Computed values

At the PET-OMAD-S (machine-learned potential) level, Sc2VN3 (P-3m1) (+3.6% uniaxial strain along [11-20], other dimensions held) shows an energy relative to the unstrained cell of 17.39 meV/atom and a uniaxial stress, positive in tension of 15.04 GPa.